DFT-HSE06 gives a film with its surfaces parallel to the (10-10) planes of Rb<sub>2</sub>AgRhCl<sub>6</sub> (about 12 Å thick, orientation given in the ordered crystal's axes, with potassium in place of the outermost rubidium) an E<sub>vac</sub> − E<sub>VBM</sub> of 6.11 eV.
r2SCAN+D4 gives an atomically thin sheet of USb<sub>2</sub>O<sub>6</sub> in C2/m, No. 12 (2L) an E<sub>vac</sub> − E<sub>VBM</sub> of 6.18 eV.
DFT-HSE06 gives a (100)-oriented surface of BaSiTe<sub>3</sub> in P-1, No. 2 (16.9 Å thick film) an E<sub>vac</sub> − E<sub>VBM</sub> of 5.10 eV.
N12-SX gives an atomically thin sheet of CoTeBr in C2/m, No. 12 (2L) an E<sub>vac</sub> − E<sub>VBM</sub> of 5.56 eV.